Calculated properties

Within transition-state theory on optB88-vdW//r²SCAN+rVV10 (no better than guessing on published processes), the initial uptake of HfI4 after the inhibitor acetic acid (100 Pa; a full layer wherever it stays) on bare W(110) against amorphous Si₃N₄ having 4.3 NH₂ and 4.3 NH sites per nm² (p_precursor = 10 Pa) (remark: r2SCAN+rVV10 missed its lab check on sticking probabilities; first steps on ideal surfaces, not a film's selectivity; one patch of a glass that a learned potential made; the slab has a lower form; this approach missed its lab check on selectivity; uptake on Si3N4 may be too low; uptake on W(110) may be too low) is found to have a log10 uptake rate on W(110) minus log10 uptake rate on Si₃N₄ at 250 °C of -34.5 and a log10 uptake rate on W(110) minus log10 uptake rate on Si₃N₄ at 350 °C of -28.9.